Simulation summary

compound	system	functional	remark	result
F diffusing outward at the Mo(111) surface	1.9 F atoms/nm², from the lowest-energy site at a depth of 2.15–4.3 Å to the lowest-energy site within 2.15 Å below the surface	rev-vdW-DF2 + harmonic transition-state theory	not checked against measurements	log₁₀(k/s⁻¹) at 200 °C 9.3; log₁₀(k/s⁻¹) at 300 °C 10.0; log₁₀(k/s⁻¹) at 400 °C 10.4
SrTiO₃ (amorphous)	reaction Ti-O + H2 → Ti-H + H-O of one molecule with one Ti-O bond, at a single typical bond 1.99 Å long, where the attacked titanium has 5 Ti–O bonds and the leaving oxygen has 2 O–Ti and 2 O–Sr bonds, the reacting one at 86°, 97° and 101° to the others	transition-state theory on r2SCAN+rVV10	not checked against measurements; a learned potential made the glass; other bonds change too; may be several orders of magnitude too high; the search is unsure in glasses with a metal; reducing the cations instead may be far more favourable; includes the molecule's move from another atom, where it may react more easily; rough, as the saddle's unstable mode wasn't resolved; no tunnelling or back reaction	decadic logarithm of the rate coefficient in s⁻¹ for a molecule in the site neighbouring the bond at 25 °C -7.9
Cl in-diffusion at θ-CuAl₂(001) (Al termination)	1.4 Cl atoms/nm², from the lowest-energy site within 2.15 Å below the surface to the lowest-energy site at a depth of 2.15–5 Å	r2SCAN+rVV10 + harmonic transition-state theory on rescaled rev-vdW-DF2 geometries and vibrations	not checked against measurements	log₁₀(k/s⁻¹) at 200 °C 5.6; log₁₀(k/s⁻¹) at 300 °C 6.8; log₁₀(k/s⁻¹) at 400 °C 7.7
F diffusing outward at the Rh(110) surface	absorbed F (up to 2.15 Å deep) to adsorbed, each in its lowest-energy site, 1.6 atoms/nm²	RPBE + harmonic transition-state theory on rescaled rev-vdW-DF2 geometries and vibrations	not checked against measurements; a host atom moved far off its site; the saddle leads to a state with a displaced host atom	log₁₀(k/s⁻¹) at 200 °C 9.5; log₁₀(k/s⁻¹) at 300 °C 10.1; log₁₀(k/s⁻¹) at 400 °C 10.5
inward hopping of H at the Cu (100) facet	H coverage 15.4 nm⁻² (9 atoms/cell), the most weakly held atom hopping from its lowest-energy site in the top 2.15 Å to its lowest-energy site 2.15–4.3 Å down, the rest remaining on the surface, no tunneling	BEEF-vdW + harmonic transition-state theory on rescaled rev-vdW-DF2 geometries and vibrations	not checked against measurements; a host atom moved far off its site; metastable, as a structure with another adatom moved lies lower; the saddle leads to a state with another adatom moved	log₁₀(k/s⁻¹) at 200 °C 4.9; log₁₀(k/s⁻¹) at 300 °C 6.3; log₁₀(k/s⁻¹) at 400 °C 7.2
outward diffusion of N at the Al/Ru-terminated RuAl(110) surface	1.3 N atoms/nm², from its most stable site up to 2.15 Å deep to that on the surface	rev-vdW-DF2 + harmonic transition-state theory	not checked against measurements	log₁₀(k/s⁻¹) at 200 °C 10.1; log₁₀(k/s⁻¹) at 300 °C 10.6; log₁₀(k/s⁻¹) at 400 °C 11.0
inward diffusion of H at the Pd(111) surface	the most weakly bound atom of an adsorbed layer of 15.1 H atoms/nm² (9 per cell), with the others left on the surface, from its most stable site up to 2.15 Å deep to that 2.15 to 4.3 Å deep, no tunneling	r2SCAN+rVV10 + harmonic transition-state theory on rescaled rev-vdW-DF2 geometries and vibrations	not checked against measurements	log₁₀(k/s⁻¹) at 200 °C 10.0; log₁₀(k/s⁻¹) at 300 °C 10.4; log₁₀(k/s⁻¹) at 400 °C 10.7
inward diffusion of F at the Ru/Si-terminated CsCl-type RuSi(110) surface	1.4 F atoms/nm², from the lowest-energy site within 2.15 Å below the surface to the lowest-energy site at a depth of 2.15–4.3 Å	RPBE + harmonic transition-state theory on rescaled rev-vdW-DF2 geometries and vibrations	not checked against measurements; the shallow and deep sites lie at nearly one depth; a host atom moved far off its site; metastable, as a structure with a displaced host atom lies lower; rough, as the saddle is mainly a motion of other atoms	log₁₀(k/s⁻¹) at 200 °C 12.3; log₁₀(k/s⁻¹) at 300 °C 12.4; log₁₀(k/s⁻¹) at 400 °C 12.4